First-principles data

According to DFT-r2SCAN, Co$_{3}$B in Cmcm has a R(450 nm) of 53 %, a R(550 nm) of 55 %, a R(633 nm) of 57 % and a R(650 nm) of 58 %.
At the DFT-r2SCAN level, ZrNbAl$_{4}$ in F$\bar{4}$3m shows a R(450 nm) of 52 %, a R(550 nm) of 50 %, a R(633 nm) of 55 % and a R(650 nm) of 54 %.
At the DFT-r2SCAN level, LaNiSb in I41md shows a R(450 nm) of 34 %, a R(550 nm) of 40 %, a R(633 nm) of 43 % and a R(650 nm) of 43 %.
According to DFT-r2SCAN, CaLaIn$_{2}$ in I4/mmm has a R(450 nm) of 51 %, a R(550 nm) of 54 %, a R(633 nm) of 57 % and a R(650 nm) of 57 %.
According to DFT-r2SCAN, LaCuIn5 in P4/mmm has a R(450 nm) of 64 %, a R(550 nm) of 72 %, a R(633 nm) of 73 % and a R(650 nm) of 73 %.
According to DFT-r2SCAN, Ta$_{4}$CoCu in P4/mcc has a R(450 nm) of 54 %, a R(550 nm) of 57 %, a R(633 nm) of 56 % and a R(650 nm) of 57 %.
According to DFT-r2SCAN, Ca3Ir2Cu2Si4 in Immm has a R(450 nm) of 44 %, a R(550 nm) of 52 %, a R(633 nm) of 54 % and a R(650 nm) of 54 %.
At the DFT-r2SCAN level, Sr$_{3}$Pd$_{6}$In$_{2}$ in Im$\bar{3}$m shows a R(450 nm) of 43 %, a R(550 nm) of 49 %, a R(633 nm) of 58 % and a R(650 nm) of 58 %.
According to DFT-r2SCAN, SmZnTl in P6$_{3}$/mmc has a R(450 nm) of 47 %, a R(550 nm) of 46 %, a R(633 nm) of 51 % and a R(650 nm) of 52 %.
At the DFT-r2SCAN level, Mo$_{2}$Pd$_{3}$ in I4/mmm shows a R(450 nm) of 58 %, a R(550 nm) of 64 %, a R(633 nm) of 67 % and a R(650 nm) of 68 %.
At the DFT-r2SCAN level, AgPSe in Pnma shows a R(450 nm) of 36 %, a R(550 nm) of 33 %, a R(633 nm) of 32 % and a R(650 nm) of 32 %.
According to DFT-r2SCAN, Y$_{2}$RhIr$_{3}$Ga$_{4}$ in P$\bar{4}$m2 has a R(450 nm) of 56 %, a R(550 nm) of 54 %, a R(633 nm) of 56 % and a R(650 nm) of 57 %.